A-type lanthana, Mn_{i} defect
functional: r2SCAN with HSE06 band edges
remark: a lower state may be missing; less sure for a partly filled d or f shell; r2SCAN misplaces the host's 4f levels; an unsure finite-size correction; the host's gap may be too narrow
(4+/3+) defect level above the top of the valence band: 1.45 eV
(4+/3+) defect level below the bottom of the conduction band: 3.83 eV

silicon-I, B_{Si}-Si_{i}, net magnetization 0 μB (q = +1), 1 μB (q = 0)
functional: r2SCAN
remark: one charge is never the lowest (negative U); this method missed its lab check
(+/0) defect level above the top of the valence band: 0.70 eV
(+/0) defect level below the bottom of the conduction band: 0.08 eV

substrate-free 1L-InSe with one adsorbed Cr atom
functional: dielectric-dependent range-separated hybrid r2SCAN
remark: the defect holds the carrier little better than the perfect sheet does; such values missed their lab check
(2+/+) defect level above the top of the valence band: 0.10 eV
(2+/+) defect level below the bottom of the conduction band: 3.07 eV
CTL (+2/+1) w.r.t. vacuum: -6.84 eV

tetragonal STO, W_{Ti} defect, net magnetization 0 μB (q = +2), 1 μB (q = +1)
functional: HSE06
remark: depends on the cell's size; may include a distortion of the host itself
(2+/+) defect level above the top of the valence band: 3.30 eV
(2+/+) defect level below the bottom of the conduction band: 0.06 eV

aluminum substituting for germanium in a free-standing black-phosphorus-like puckered GeS monolayer
functional: r2SCAN+rVV10 + spin-orbit coupling
remark: such values missed their lab check
(+/0) defect level above the top of the valence band: 0.64 eV
(+/0) defect level below the bottom of the conduction band: 1.32 eV
CTL (+1/0) w.r.t. vacuum: -4.70 eV
(0/-) defect level above the top of the valence band: 1.48 eV
(0/-) defect level below the bottom of the conduction band: 0.47 eV
CTL (0/-1) w.r.t. vacuum: -3.85 eV

interstitial Zr inside the layer in free-standing monolayer ZrNCl (β)
functional: HSE06
remark: a charge is only barely stable; such values missed their lab check
(2+/+) defect level above the top of the valence band: 1.84 eV
(2+/+) defect level below the bottom of the conduction band: 1.05 eV
CTL (+2/+1) w.r.t. vacuum: -5.59 eV

tetragonal zirconium silicate (ZrSiO4) in #141, C_{i} defect
functional: HSE06
remark: a lower state may be missing; the host's gap may be too narrow; this method missed its lab check
(-/2-) defect level above the top of the valence band: 4.47 eV
(-/2-) defect level below the bottom of the conduction band: 1.99 eV

α-Al2O3 in R-3c, Mg on Al's site, net spin 1 μB at charge 0 and 0 μB at charge -1
functional: DD-r2SCAN
(0/-) defect level above the top of the valence band: 1.73 eV
(0/-) defect level below the bottom of the conduction band: 8.42 eV
measured: Al2O3 (sapphire, R-3c): defect level above the valence band 0.7 eV (single crystal, for Mg, 220 to 300 K, acceptor, thermal energy to free trapped hole, compensated crystals after UV excitation, thermal recombination kinetics)

β-silicon nitride, C_{N}-Va_{N}, N sites: CN = 3 to Si, d_avg = 1.74 Å, and CN = 3 to Si, d_avg = 1.74 Å, M = 1 μB (q = -1), 0 μB (q = -2), metastable at q = -1
functional: HISS
remark: the pair isn't bound at some charges; this method missed its lab check
(-/2-) defect level above the top of the valence band: 4.16 eV
(-/2-) defect level below the bottom of the conduction band: 2.46 eV

HZO (HfZrO4) in #65, Mn_{i} defect
functional: DD-RSH-CAM
remark: a lower state may be missing; less sure for a partly filled d or f shell; this method missed its lab check
(4+/3+) defect level above the top of the valence band: 1.37 eV
(4+/3+) defect level below the bottom of the conduction band: 5.15 eV
(3+/2+) defect level above the top of the valence band: 3.04 eV
(3+/2+) defect level below the bottom of the conduction band: 3.49 eV
(2+/+) defect level above the top of the valence band: 5.38 eV
(2+/+) defect level below the bottom of the conduction band: 1.14 eV

tellurium adatom on a free-standing trigonal-prismatic (2H) WSe2 monolayer
functional: dielectric-dependent range-separated hybrid r2SCAN
remark: such values missed their lab check
(0/-) defect level above the top of the valence band: 2.34 eV
(0/-) defect level below the bottom of the conduction band: 0.23 eV
CTL (0/-1) w.r.t. vacuum: -3.42 eV

InAlP2 in P-4m2, Nb on In's site
functional: r2SCAN with HSE06 band edges
remark: less sure for a partly filled d or f shell; a charge may not be stable
(2+/+) defect level above the top of the valence band: 0.26 eV
(2+/+) defect level below the bottom of the conduction band: 2.00 eV
(0/-) defect level above the top of the valence band: 2.20 eV
(0/-) defect level below the bottom of the conduction band: 0.06 eV

cubic InAl3As4 in #215, Ge_{In} defect, ordered alloy
functional: DD-RSH-CAM
remark: not converged with the cell's size; a lower state may be missing; a charge may not be stable; this method missed its lab check
(+/0) defect level above the top of the valence band: 1.92 eV
(+/0) defect level below the bottom of the conduction band: 0.34 eV
(0/-) defect level above the top of the valence band: 2.15 eV
(0/-) defect level below the bottom of the conduction band: 0.11 eV

cubic Al8SbAs7 in #216, Zn_{Al} defect, ordered alloy, 16e site, 3 As + 1 Sb neighbours at a mean 2.49 Å
functional: r2SCAN with HSE06 band edges + a polaron self-interaction correction
remark: may be too deep; this method missed its lab check
(0/-) defect level above the top of the valence band: 0.44 eV
(0/-) defect level below the bottom of the conduction band: 1.21 eV

cubic GaAl3P4 in #215, Ta_{Al} defect, ordered alloy
functional: G0W0@r2SCAN + r2SCAN relaxation energies
remark: spin-orbit coupling matters here, and is left out; less sure for a partly filled d or f shell; not converged with the cell's size; not checked against measurements
(2+/+) defect level above the top of the valence band: 0.83 eV

Co on Pd's site in free-standing monolayer PdS2 (pentagonal)
functional: rev-vdW-DF2
remark: its spin or shape changed in this method; such values missed their lab check
(+/0) defect level above the top of the valence band: -0.36 eV
(+/0) defect level below the bottom of the conduction band: 1.66 eV
CTL (+1/0) w.r.t. vacuum: -6.14 eV

cubic Ga7AlAs8 in #216, Ir_{Al} defect, ordered alloy
functional: HSE06
remark: spin-orbit coupling matters here, and is left out; less sure for a partly filled d or f shell; a charge may not be stable; a lower state may be missing
(2+/+) defect level above the top of the valence band: 0.10 eV
(2+/+) defect level below the bottom of the conduction band: 1.38 eV

zinc-blende ZnS in #216, Mo_{i} defect
functional: HSE06
remark: a lower state may be missing; less sure for a partly filled d or f shell; the host's gap may be too narrow; this method missed its lab check
(3+/2+) defect level above the top of the valence band: 0.81 eV
(3+/2+) defect level below the bottom of the conduction band: 2.57 eV
(2+/+) defect level above the top of the valence band: 1.69 eV
(2+/+) defect level below the bottom of the conduction band: 1.69 eV
(+/0) defect level above the top of the valence band: 2.59 eV
(+/0) defect level below the bottom of the conduction band: 0.78 eV

Pb2ZrTiO6 in R3m, Fe on Ti's site
functional: r2SCAN with HSE06 band edges
remark: less sure for a partly filled d or f shell; the host's gap is unsure; this method missed its lab check
(+/-) defect level above the top of the valence band: 0.93 eV
(+/-) defect level below the bottom of the conduction band: 2.95 eV
(-/2-) defect level above the top of the valence band: 3.02 eV
(-/2-) defect level below the bottom of the conduction band: 0.86 eV

4H-SiC in P63mc, P on C's site next to interstitial H, on the quasi-cubic site of C, net spin 1 μB at charge +1 and 0 μB at charge 0, in a metastable form at charge +1
functional: DD-r2SCAN
remark: one charge is never the lowest (negative U)
(+/0) defect level above the top of the valence band: 0.54 eV
(+/0) defect level below the bottom of the conduction band: 2.97 eV

diamond (carbon), Be_{C}-Be_{C}, most stable configuration of each charge state
functional: r2SCAN
(-/2-) defect level above the top of the valence band: 1.43 eV
∂(ε(-1/-2) − E_VBM)/∂P: 3 meV/GPa
pressure coefficient of E_C − ε(-1/-2): 2 meV/GPa

cubic Zn4SeS3 in #215, Sb_{S} defect, ordered alloy
functional: r2SCAN with HSE06 band edges + a polaron self-interaction correction
remark: may be too deep; the host's gap may be too narrow; this method missed its lab check
(0/-) defect level above the top of the valence band: 1.48 eV
(0/-) defect level below the bottom of the conduction band: 1.56 eV

w-aluminum nitride, Co_{Al} defect, net magnetization 4 μB (q = 0), 3 μB (q = -1)
functional: DD-r2SCAN
(0/-) defect level above the top of the valence band: 2.50 eV
(0/-) defect level below the bottom of the conduction band: 4.15 eV

F on S's site beside a vacancy of S across the layer in free-standing monolayer 2H-WS2
functional: rev-vdW-DF2
remark: the same atoms are lower as another defect; such values missed their lab check
(+/0) defect level above the top of the valence band: 0.72 eV
(+/0) defect level below the bottom of the conduction band: 1.14 eV
CTL (+1/0) w.r.t. vacuum: -5.21 eV
(0/-) defect level above the top of the valence band: 1.69 eV
(0/-) defect level below the bottom of the conduction band: 0.17 eV
CTL (0/-1) w.r.t. vacuum: -4.24 eV